| compound | space group | theory | result |
|---|---|---|---|
| beta-Ti3Au | Pm-3n | PBE+D3 | spin moment of titanium 0.00 Bohr magnetons |
| η-Ti4Ni2O | - | r2SCANh | spin moment of titanium 0.47 Bohr magnetons; spin moment of nickel 0.52 Bohr magnetons |
| C14 TiCr2 | - | MS2 | spin moment of titanium 0.00 Bohr magnetons; spin moment of chromium 0.00 Bohr magnetons |
| L21 Pd2TiIn | - | MS2 | spin moment of titanium 0.00 Bohr magnetons |
| TiOBr | Pmmn | rev-vdW-DF2 | spin moment of titanium 0.00 Bohr magnetons |
| C14 TiMn2 | - | optB86b-vdW | spin moment of titanium 0.00 Bohr magnetons; spin moment of manganese 0.00 Bohr magnetons |
| Na2Ti2As2O | I4/mmm | HSE06 | spin moment of titanium 0.56 Bohr magnetons |
| Ti5Ge3 | P6_3/mcm | LAK | spin moment of titanium 0.00 Bohr magnetons |